Calculated properties

* Al6 Co1 Cu2 Ru1(11-20) slab in #156, 6.1 Å film: MACE-MPA-0 (machine-learned potential) γ_surf 1.4 J m⁻²
* La3 Ni1 Pt2 Sn3(10-10) slab in #189, 19.7 Å film: r²SCAN+rVV10 γ_surf 1.3 J m⁻²
* F6 H1 Hg1 Li2(100) slab in #12, 11.2 Å film: PET-MAD-S 1.6 (machine-learned potential) γ_surf 0.3 J m⁻²
* Co3NiAl3 in R3m, (11-20) surface, 6.6 Å film: DFT-PBEsol γ_surf 1.9 J m⁻²
* Ta5 W3(110) slab in #123, 6.8 Å film: SevenNet-l3i5 (machine-learned potential) γ_surf 2.5 J m⁻²
* C3 Mo2 Ta2(010) slab in #12, 7.7 Å film: AM05 (remark: doubtful: it includes the strain energy of another functional's geometry) γ_surf 3.6 J m⁻²
* Mg1 Rh2 Si1(001) slab in #63, 10.5 Å film: DFT-PBEsol γ_surf 2.2 J m⁻²
* ZrIrAs in Imm2, (100) surface, 8.3 Å film: DFT-PBEsol γ_surf 1.9 J m⁻²
* As1 Ge1 P1 Zn1(010) slab in #9, 15.7 Å film: DFT-PBEsol γ_surf 0.8 J m⁻²
* Al1 Li1 Se2(110) slab in #122, 8.3 Å film: PET-OMat-S (machine-learned potential) γ_surf 0.4 J m⁻²
* Zr4ZnGa in P4/mcc, (101) surface, 4.1 Å film: r²SCAN+SOC (remark: doubtful: it includes the strain energy of another functional's geometry) γ_surf 1.7 J m⁻²
* Co1 V1(110) slab in #221, 8.1 Å film: N12 (remark: doubtful: it includes the strain energy of another functional's geometry) γ_surf 2.5 J m⁻²
* Al1 Pt6 Zn8(0001) slab in #148, 10.3 Å film: DFT (LDA) (remark: doubtful: it includes the strain energy of another functional's geometry) γ_surf 1.6 J m⁻²
* Ta1 Ti1 W4(100) slab in #65, 4.5 Å film: DFT (r2SCAN) γ_surf 3.1 J m⁻²
* C1 Hf2(10-11) slab in #166, 11.1 Å film: DFT (LDA) (remark: doubtful: it includes the strain energy of another functional's geometry) γ_surf 2.7 J m⁻²
* Ni2 Si4 Ti3(001) slab in #12, 13.6 Å film: r²SCAN+rVV10 γ_surf 1.9 J m⁻²
* Ru2PtNiAl4 in R-3m, (11-20) surface, 6.3 Å film: DFT (r2SCAN) γ_surf 2.0 J m⁻²
* As2 Pd1 Y2(11-20) slab in #186, 8.5 Å film: SevenNet-0 (machine-learned potential) γ_surf 1.1 J m⁻²
* Cr4 Mo3(110) slab in #139, 10.5 Å film: PET-OMat-S (machine-learned potential) γ_surf 2.8 J m⁻²
* Ba1 Mo1 O4(001) slab in #11, 14.9 Å film: hybrid DFT (HSE06) γ_surf 0.2 J m⁻²
* Bi4 Pt2 Rh1(001) slab in #12, 18.2 Å film: hybrid DFT (HSE06) (remark: doubtful: it includes the strain energy of another functional's geometry) γ_surf 1.0 J m⁻²
* N2 Sn1(001) slab in #205, 12.7 Å film: PET-MAD-S 1.6 (machine-learned potential) γ_surf 1.4 J m⁻²
* VCu2 in P6/mmm, (10-10) surface, 17.9 Å film: WC (remark: doubtful: it includes the strain energy of another functional's geometry) γ_surf 2.6 J m⁻²
* As1 Bi3 Se3(010) slab in #11, 6.3 Å film: r²SCAN+D4 (remark: doubtful: it includes the strain energy of another functional's geometry) γ_surf 0.6 J m⁻²